DFT results

formula	case	theory	remark	result
gaseous HfCl(NH2)3	-	PBE0-D3(BJ)	-	Hf-Cl bond distance, center to ligand 2.369 Å; Hf-N bond distance, center to ligand 2.012 Å; partial charge on the central Hf from IAO population analysis 1.43 e; Bader charge of the central Hf atom 2.50 e
amorphous In-Ga-Zn oxide (In:Ga:Zn = 2:1:2)	In atom (neighbours O at 2.00, 2.06, 2.08 and 2.12 Å; nearest metal Ga at 3.15 Å; 2.1 Å from the defect) at an O vacancy (charge +2; the missing O was bonded to 3 In and 1 Zn; nearest metals In at 2.1 Å, Zn at 2.1 Å, In at 2.3 Å, In at 2.7 Å and In at 3.3 Å)	LAK on r2SCAN geometries	such values missed their lab check, which had only other elements; a learned potential made the glass	¹¹⁵In NQCC (C_Q) -293 MHz; asymmetry parameter η of the electric field gradient tensor 0.75